Formula & Space group & Functional & K$_{0}$ [GPa] \\
\hline
Zn(NO3)2 & Pa-3 & r2SCAN meta-GGA & 50 \\
HfTi$_{2}$Ni$_{3}$PdAs$_{4}$ & Pm & r2SCAN meta-GGA & 148 \\
barium silver silicide Ba$_{2}$AgSi$_{3}$ & Fddd & r2SCAN meta-GGA & 55 \\
molybdenum boride Mo$_{3}$B & Cmcm & r2SCAN meta-GGA & 287 \\